ωB97M-V//ωB97X-D3(BJ) predicts that electron-impact cracking of GeF$_2$(NH$_2$) gas to GeF(NH$_2$)⁺ + F + 2e⁻ (remark: not checked against measurements) has a thermochemical threshold E$_{th}$(0 K) of 12.67 eV.
optB88-vdW//rev-vdW-DF2 predicts that the reaction Ru(PhEt)(chd)* → Ru(cyclo[C(CHCH3)CHCHCHCHCH])(chd)* + H* on Ru(0001) precovered with 5.0 O per nm² (1.59 nm² cell, PhEt: ethylbenzene, chd: 1,3-cyclohexadiene) (remark: the same calculation in rev-vdW-DF2 missed its lab check on clean surfaces' barriers; any barrier to entering the layer is left out) has a transition-state energy referenced to the vapour-phase reactant of -1.28 eV.
ωB97M-V//ωB97X-D3(BJ) predicts that gaseous AsOI2 (name: diiodooxoarsenic) has a positive-ion energy change on relaxing from the neutral's geometry (ion undergoes rearrangement) of -1.34 eV and an energy change of the anion on relaxation from the neutral geometry of -0.58 eV.
r²SCAN+rVV10 predicts that a polar tetragonal (P4mm) PbTiO$_3$(001) slab between the (001) faces of two short-circuited platinum electrodes (21 cation planes thick, ending in PbO, fcc Pt strained to fit the film, abrupt single-domain model, planes counted from the interface that the polarization points away from) (remark: not checked against measurements) has an average cation charge from Bader analysis in cation layer 1 of 1.43 e, an average cation charge from Bader analysis in cation layer 2 of 2.28 e, an average cation charge from Bader analysis in cation layer 3 of 1.43 e, an average cation charge from Bader analysis in cation layer 4 of 2.29 e, an average cation charge from Bader analysis in cation layer 5 of 1.43 e and an average cation charge from Bader analysis in cation layer 6 of 2.29 e.
HSE gives Zr$_{Pb}$ in tetragonal PbTiO$_3$ (Δμ$_i$ = 0 for all elements, relative to the elemental phases) (remark: a hybrid suits this metal reservoir poorly; not checked against measurements) a formation energy for E$_F$ in the middle of the band gap of -5.62 eV, an equilibrium charge state for a mid-gap Fermi level of 2 e, a ΔE$_f$(q = +2) with the Fermi energy at the VBM of -8.77 eV and a ΔE$_f$(q = +1) with the Fermi energy at the VBM of -6.06 eV.
DFT-LDA predicts that polar orthorhombic (Pca21) Hf$_{0.5}$Zr$_{0.5}$O$_2$ with Tb on 12.5% of the cation sites and compensating vacancies on 3.12% of the O sites (0 GPa, Hf$_{14}$Zr$_{14}$Tb$_4$O$_{62}$ quasirandom supercell, single configuration) (remark: not checked against measurements) has an orientationally averaged ε$_∞$ of 5.17.
HSE06 on r²SCAN geometries predicts that Zr substituting for Si at an extrinsic stacking fault (ESF) on (111) in cubic SiC (space group F$\bar{4}$3m, No. 216) (charge state 0) (remark: not checked against measurements) has a segregation energy at the site closest to the fault plane (negative = bound) of -0.224 eV.
HISS gives Cr$_{Si}$ in Si-I (total magnetization (μB): 2 for q = 0, 3 for q = -1) (remark: may be a broken-symmetry spin state; other motions may carry the capture; such barriers missed their lab check, and real ones can be far lower) a Marcus-theory energy barrier to hole capture, initial charge -1 of 1.34 eV.
r²SCAN-D4//ωB97X-D3(BJ) predicts that the product complex of the gas-phase ligand exchange Cu(Me-amd) + Si2H6 → CuH + CH3NC(CH3)N(CH3)SiH2SiH3 (singlet; Me-amd: N,N'-dimethylacetamidinate) (remark: not checked against measurements) has a 298 K enthalpy referenced to the isolated reactants of -178.4 kJ mol⁻¹.
scalar-relativistic Hartree-Fock gives an isolated Zn⁰–Bi⁰ atom pair (lowest-energy state found, with respect to the isolated atoms) (remark: not checked against measurements; lacks spin-orbit coupling, which matters here) an interatomic potential at 1.1 Å of 134.8 eV, an interatomic potential at 1.2 Å of 86.43 eV, an interatomic potential at 1.3 Å of 56.30 eV, an interatomic potential at 1.4 Å of 37.24 eV, an interatomic potential at 1.5 Å of 25.00 eV and an interatomic potential at 1.6 Å of 17.01 eV.
r²SCAN+rVV10//rev-vdW-DF2 predicts that Al(CH$_3$)$_3$I/Al$_3$Ti(110) (Al-terminated) (remark: the same calculation in rev-vdW-DF2 missed its lab check) has a formation energy (reference phases: Al(s), CH$_4$(g), HI(g), H$_2$(g)) of -0.07 eV.
r²SCAN predicts that wurtzite GaN with Ca on 16.7% of the cation sites and Ta on 8.33% of the cation sites (stress-free, one quasi-random Ga36Ca8Ta4N48 cell, single domain) (remark: the same calculation in r2SCAN+rVV10 missed its lab check) has a piezoelectric charge constant d33 of 6.1 pm/V, a piezoelectric charge constant d31 of -2.8 pm/V, a piezoelectric charge constant d15 of -4.3 pm/V and a d33,f (clamped film, along c) of 3.81 pm/V.
a mean-field microkinetic model on RPBE//rev-vdW-DF2 (worse than guessing on published processes) predicts that thermal ALD of RhSi on Si-terminated MnP-type RhSi(011) (axes b < a < c) from [RhCl(CO)2]2, then Si3H8 (doses: 10 Pa for 2 s then 100 Pa for 10 s, with 5 s purges) (remark: this model missed its lab check; growth from the precursor alone may be false; the model has no sink for the precursor's carbon, so any that stays limits growth; some by-products' volatility is assumed; saturation is unsure, as dense layers rebuild the surface; self-limited growth, off the film's composition) has a net number of Rh atoms deposited per unit area per cycle at 200 °C of 0.39 atoms/nm² and a net number of Si atoms deposited per unit area per cycle at 200 °C of 0.21 atoms/nm².
r²SCAN+rVV10 predicts that a 4-atom Zn cluster on the bare AlN(10$\bar{1}$0) surface (most stable 3D or vertical isomer) has a smallest Zn-Zn separation within the cluster of 2.33 angstrom, a nearest-neighbour distance to surface N of 2.06 angstrom, a net atomic charge summed over the cluster, Bader method of 0.08 e, a sum of the Hirshfeld spin moments of the cluster atoms of 0.0 Bohr magnetons and a cluster–support adhesion energy, E$_{adh}$ (gas-phase cluster fixed in the adsorbed geometry as reference, positive for binding) of 2.94 eV.
r²SCAN gives Pca2₁ Hf$_{0.5}$Zr$_{0.5}$O$_2$ with 6.25% Ce on the cation sites (fully relaxed, one Hf$_{15}$Zr$_{15}$Ce$_2$O$_{64}$ special quasirandom structure (SQS), single-domain, x_1 along the long axis and x_3 along P, with P referenced to fluorite) (remark: not checked against measurements) a piezoelectric charge constant d33 of -2.0 pm/V, a piezoelectric charge constant d31 of -3.6 pm/V, a piezoelectric charge constant d32 of -2.3 pm/V, a piezoelectric charge constant d15 of -3.2 pm/V, a piezoelectric charge constant d24 of 7.7 pm/V and a d33,f (clamped film, along c) of -3.78 pm/V.
HSE06 on r²SCAN+rVV10 geometries predicts that polar orthorhombic (Pca21) ZrO$_2$ with Sr on 3.12% of the cation sites and compensating vacancies on 1.56% of the O sites ((111) film, -1% biaxial strain, one Zr$_{31}$SrO$_{63}$ SQS, lowest-barrier unconstrained switching path found, 32 f.u.) (remark: not checked against measurements) has a switching barrier E$_b$ of 30.7 meV per formula unit.
rev-vdW-DF2//r²SCAN+rVV10 predicts that the reaction O-H* + MoO2Br2 → O-MoOBr2(OH)* on a-WO$_3$ surface (4.1 OH nm⁻²) representing the native oxide of tungsten (cell footprint 1.46 nm²) (remark: not checked against measurements; includes a surface proton's move; one patch of a glass that a learned potential made) has an adsorbed-product state energy with respect to the isolated reactants (with annealing of the surface) of -0.45 eV.
r²SCAN predicts that Cu$_{Al}$ in cubic RhAl intermetallic (space group Pm$\bar{3}$m, No. 221) (remark: not checked against measurements) has a relative formation energy of Cu (most stable site = 0) under extreme Rh-rich conditions, at which a native defect forms at no energy cost of 0.00 eV, a relative formation energy of Cu (most stable site = 0) under extreme Al-rich conditions, at which a native defect forms at no energy cost of 0.76 eV and a formation energy relative to the most stable Cu site, at the midpoint of the chemical potential range of 0.00 eV.
r²SCAN+rVV10//rev-vdW-DF2 gives formation of cyclo[C(CH)CHCHCHCH]* and H* from cyclo[C(CH$_2$)CHCHCHCH]* on the Ir(111) facet (remark: not checked against measurements) a reaction energy at infinite separation of the adsorbed species of 0.54 eV.
r²SCAN+rVV10//rev-vdW-DF2 gives the reaction Al(N(CH3)2)(CH3)* → Al(CH3)* + N(CH3)2* on W(110) (remark: the same calculation in rev-vdW-DF2 missed its lab check) an activation barrier relative to the adsorbed reactant of 0.31 eV.
r²SCAN+rVV10 gives HfI$_4$ on amorphous HfO$_2$ with 6.7 OH/nm² (molecular adsorption, coverage 0.84 nm⁻²) (remark: not checked against measurements; one small patch, and a learned potential made the glass) an E$_{ad}$ (negative values indicate attraction to the surface) of -2.93 eV.
r²SCAN+rVV10 predicts that an adatom of W on free-standing monolayer 2H-WS2 has a thermodynamically stable charge state with the Fermi level at mid-gap of 0.00 e.
scalar-relativistic r²SCAN gives an isolated pair of neutral F and Hg atoms (lowest electronic state found, relative to the separate atoms) (remark: not checked against measurements) an interatomic potential at 0.6 Å of 610.7 eV, an interatomic potential at 0.7 Å of 354.0 eV, an interatomic potential at 0.8 Å of 213.1 eV, an interatomic potential at 0.9 Å of 131.2 eV, an interatomic potential at 1 Å of 81.37 eV and an interatomic potential at 1.1 Å of 50.27 eV.
HSE06 on r²SCAN geometries predicts that an O atom (bonded to 1 In, 1 Ga and 1 Zn; 2.79 Å from the defect) at an O vacancy holding two H (charge +2; as one H on metal and a hydroxyl; the missing O was bonded to 2 In and 2 Zn; nearest metals Zn at 1.7 Å, Zn at 1.9 Å, In at 2.9 Å, In at 3.4 Å and Ga at 3.5 Å) in non-crystalline InGaZnO$_4$ formed by cooling at 270 kelvin per picosecond (remark: such values missed their lab check; a learned potential made the glass; includes a lasting rearrangement of the glass) has a ¹⁷O C_Q of 5.01 MHz.